{"formula": "a-InGaZnO4 cooled at a rate of 3 × 10¹² K/s", "case": "O atom (bonded to 2 Ga and 1 Zn; 2.29 Å from the defect) at interstitial H (charge -1; as a hydroxyl; nearest metals Zn at 2.5 Å, Ga at 2.7 Å, Ga at 2.8 Å, Zn at 2.8 Å and In at 2.9 Å)", "xc": "HSE06 on r2SCAN geometries", "remark": "such values missed their lab check; a learned potential made the glass; metals trap two of the electrons, and in HSE06 such forms are almost never as stable as charge +1", "quadrupole coupling C_Q of ¹⁷O [MHz]": 5.02}